Simulation summary

baddeleyite-type HfO₂, Y(Hf)–Zr(Hf) pair, charge 0, spin 1/2, about C1 symmetry, nucleus: O with 1 Zr at 1.99 Å, 1 Hf at 2.10 Å and 1 Y at 2.16 Å, 2.9 Å from the atom with the most spin by r2SCAN on HSE06 geometries (remark: in a test radical the isotropic part was over 25% off the all-electron value) → isotropic ¹⁷O hyperfine coupling a -6.91 MHz, axial ¹⁷O hyperfine coupling b (A∥ = a + 2b) -6.35 MHz